Calculated properties

| crystal | symmetry | theory | G [GPa] | Young's modulus [GPa] |
|---|---|---|---|---|
| SrTeSe2 | P-42_1m, no. 113 | r2SCAN+rVV10 | 26 | 64 |
| Li3LaN2 | P-3m1, no. 164 | r²SCAN | 67 | 164 |